harmonic transition-state theory on RPBE//rev-vdW-DF2 predicts that the reaction SiHCl3* → SiHCl2* + Cl* on Co/Si-terminated CoSi(100) precovered with 13.7 Si per nm² (1.17 nm² cell) (remark: the saddle is mainly another motion than the bond's breaking) has a log10 of the backward rate constant in s⁻¹ (300 °C, per site at unit coverages) of -7.0 and a log10 of the reaction probability per collision from the gas (300 °C) of -14.3. harmonic transition-state theory on r2SCAN+rVV10//rev-vdW-DF2 predicts that the reaction cyclo[CCCHCHCHCH]* → cyclo[CCCCHCHCH]* + H* on Si-terminated tetragonal WSi2(112) precovered with 14.5 Si per nm² (1.24 nm² cell) (remark: the same calculation in rev-vdW-DF2 missed its lab check on clean surfaces' barriers; the surface itself rearranges; the layer rearranges into a lower form than its reference; the barrier may be far too high, as the path may not begin at the reactant's lowest pose; the search may have missed a lower arrangement of the layer) has a log10 of the backward rate constant in s⁻¹ (300 °C, per site at unit coverages) of -5.9. harmonic transition-state theory on r2SCAN+rVV10//rev-vdW-DF2 gives the surface reaction CH2CCN* → CH2CC* + N* over θ-CuAl2(101) (Al/Cu termination) (remark: the same calculation in rev-vdW-DF2 missed its lab check on barriers; the surface itself rearranges) a log10 of the backward rate constant in s⁻¹ (300 °C, per site at unit coverages) of 0.2. harmonic transition-state theory on rev-vdW-DF2 predicts that Si3H8* → SiH3SiH2* + SiH3* on I-precovered, Si-terminated NbSi2(10-12) (5.2 I/nm²) (1.53 nm² cell) (remark: this method missed its lab check on clean surfaces' barriers; the layer rearranges into a higher form than its reference, and a lower one may exist; an adsorbed state may be short-lived; DFT didn't follow the whole path) has a log10 of the backward rate constant in s⁻¹ (300 °C, per site at unit coverages) of -2.9. harmonic transition-state theory on optB88-vdW//rev-vdW-DF2 gives the reaction W(CO)4* → W(CO)3* + CO* on W(110) (remark: the same calculation in rev-vdW-DF2 missed its lab check on barriers) a log10 of the backward rate constant in s⁻¹ (300 °C, per site at unit coverages) of 5.1. harmonic transition-state theory on optB88-vdW//rev-vdW-DF2 predicts that the reaction Ru(EtCp)(dmpd)* + O* → Ru(EtCp)* + CH3C(CH2)CHC(CH2)(CH3)O* on Ru(10-15) (dmpd: 2,4-dimethylpentadienyl) (remark: the same calculation in rev-vdW-DF2 missed its lab check on barriers; an adsorbate's ring lies on the surface, and has nearly left its metal; the saddle is only one stage's, and another may be higher; a lower path, on which other bonds change too, may exist; the barrier may be far too high, as the path may not begin at the reactant's lowest pose; DFT didn't follow the whole path) has a log10 of the backward rate constant in s⁻¹ (300 °C, per site at unit coverages) of -20.9. harmonic transition-state theory on RPBE//rev-vdW-DF2 gives the surface reaction SiF3CH3_ads → SiF2CH3_ads + F_ads on CoSi2(110), Co/Si termination a log10 of the backward rate constant in s⁻¹ (300 °C, per site at unit coverages) of 1.4 and a log10 of the reaction probability per collision from the gas (300 °C) of -17.0. harmonic transition-state theory on optB88-vdW//rev-vdW-DF2 predicts that the reaction Co(EtCp)* → Co(cyclo[C(CHCH3)CHCHCHCH])* + H* on Co(0001) (remark: the same calculation in rev-vdW-DF2 missed its lab check on barriers; an adsorbate's ring lies on the surface, and has nearly left its metal; the barrier may be too low, as DFT didn't follow the whole path) has a log10 of the backward rate constant in s⁻¹ (300 °C, per site at unit coverages) of 6.3. harmonic transition-state theory on optB88-vdW//rev-vdW-DF2 predicts that the elementary step Mo(C6H6)2(NH3)* → Mo(C6H6)(NH3)* + C6H6* on the Mo/N termination of β-Mo2N(001) (remark: the same calculation in rev-vdW-DF2 missed its lab check on barriers; an adsorbate's ring lies on the surface, and has nearly left its metal; close to its periodic image, so may depend on the cell's size) has a log10 of the backward rate constant in s⁻¹ (300 °C, per site at unit coverages) of 3.1. harmonic transition-state theory on RPBE//rev-vdW-DF2 predicts that HCOOH(ad) → COOH(ad) + H(ad) on Cp/Rh(111) (Cp precoverage 1.9 × 10¹⁴ cm⁻²) (1.57 nm² cell) has a log10 of the backward rate constant in s⁻¹ (300 °C, per site at unit coverages) of 4.6. harmonic transition-state theory on optB88-vdW//rev-vdW-DF2 predicts that the reaction Ni(cyclo[C(CHCH3)CHCHCHCH])(EtCp)* → Ni(EtCp)* + cyclo[C(CHCH3)CHCHCHCH]* on Ni/Si-terminated NiSi(010) (axes b < a < c) (remark: the same calculation in rev-vdW-DF2 missed its lab check on barriers; the surface itself rearranges) has a log10 of the backward rate constant in s⁻¹ (300 °C, per site at unit coverages) of -1.8. harmonic transition-state theory on rev-vdW-DF2 predicts that the reaction TiCp2* → Ti(Cp)* + (Cp)* on Si/Ti-terminated C54-TiSi2(131) (axes a < b < c) (remark: this method missed its lab check on barriers) has a log10 of the backward rate constant in s⁻¹ (300 °C, per site at unit coverages) of 4.3.